First-principles data

Calculations on a substitutional technetium impurity at the aluminum site in AlN (charge -2, spin 2, about Cs symmetry, nucleus: Al with 4 N at 1.87 to 1.90 Å, 5.09 Å from the atom with the most spin, mean of 2 alike) with r²SCAN on HSE06 geometries (remark: the sign means little, as η is near 1) yield a quadrupole coupling eQVzz/h of ²⁷Al of -2.12 MHz.